Computed values

We ran r2SCAN on Li4MnSn2Se7 [Cc] and found that its largest atomic magnetic moment is 4.31 μ_B, its saturation magnetisation μ_0M_s is 0.00 T and its energy of the lowest non-ferromagnetic order relative to the ferromagnetic state is -2 meV per magnetic atom.

We ran r2SCAN on Tl₃Ca₇N₂ [Cmmm] and found that its B0 is 47 GPa.